Computed values

Compound; System; Functional; Total dipole moment μ_tot [D]
gaseous BaC18H38N8, the monomer of Ba2(C9H19N4)4 (C9H19N4 has SMILES CC(=CC(C)=NN(C)C)[N-]N(C)C); of the crystal in space group P-1, Z = 1 (primitive cell); rev-vdW-DF2; 0.48